Calculated properties

transition-state theory on rev-vdW-DF2//r²SCAN+rVV10 predicts that the reaction O-[C5H13O2Si]* + MoCl5 → O-MoCl4* + [C5H13O2Si]Cl at a full inhibitor layer of trimethoxy(propyl)silane (bound by Si(nPr)(OMe)3 + H* → SiC5H13O2* + CH4O; 1.6 per nm²) on a-Ta2O5 (4.7 OH/nm²) (cell footprint 1.27 nm², gas pressure set to 10 Pa) (remark: not checked against measurements; an unconfirmed saddle; one patch of a glass that a learned potential made; the slab has a lower form; with estimated vibrations) has a log10 of the net rate per site in s⁻¹ at 250 °C, ignoring competing reactions of -7.7, a log10 of the net rate per site in s⁻¹ at 400 °C, ignoring competing reactions of -6.1 and a log10 of the net rate per site in s⁻¹ at 550 °C, ignoring competing reactions of -5.1. r²SCAN+rVV10 predicts that N2H4 adsorbed on a full inhibitor layer of acetic acid (bound by AcOH + OH* → C2H3O2* + H2O; 0.7 per nm²) on model SiOCH: methylated a-SiO2, 2.8 Si-CH3 nm⁻², 1.4 OH nm⁻² (slab cell with a surface area of 1.45 nm²) (remark: one patch of a glass that a learned potential made; the slab may have a lower form) has a closest N···Si contact, N of the molecule to Si of the surface of 2.00 angstrom, a closest H···O contact, H of the molecule to O of the surface of 1.96 angstrom and an adsorbate net charge from Bader analysis of 0.04 e.